Simulation summary

- Hg₃PoBr₄ (space group P1, #1): r2SCAN+rVV10 formation energy per atom -0.4 eV/atom
- SrRh2P2 (space group I4/mmm): DFT (r2SCAN) formation energy per atom -1.0 eV/atom
- InGa₂Se₃ (space group C2/m, #12): r2SCAN+rVV10 formation energy per atom -0.7 eV/atom
- KCoTiO₄ (space group P2₁/m, #11): r2SCAN+rVV10 formation energy per atom -2.4 eV/atom
- Li5AuN2 (space group P-3m1): DFT-PBEsol formation energy per atom -0.4 eV/atom
- ZrNiSb (space group P6₃mc, #186): DFT (r2SCAN) formation energy per atom -0.7 eV/atom
- PbZn₁₁P₄I₁₂ (space group Pm, #6): r2SCAN+rVV10 formation energy per atom -0.5 eV/atom
- lithium indium telluride (LiInTe₂) (space group P3m1, #156): r2SCAN+rVV10 formation energy per atom -0.6 eV/atom
- Zr₅Sn₂C₃ (space group R3̄m, #166): r2SCAN+rVV10 formation energy per atom -1.0 eV/atom
- Mg2Al2Se4S (space group P-3m1): rev-vdW-DF2 formation energy per atom -1.1 eV/atom
- AcCoO₃ (space group Pm3̄m, #221): DFT (r2SCAN) formation energy per atom -2.5 eV/atom
- CaCoGeH (space group P4/nmm, #129): DFT (r2SCAN) formation energy per atom -0.5 eV/atom